Calculated properties

Cu5FBr4 [I4/mmm, #139], at 3 GPa
functional: r²SCAN
remark: doubtful: the gap is so narrow that the bands may be crossed or inverted
theoretical band gap: 0.0 eV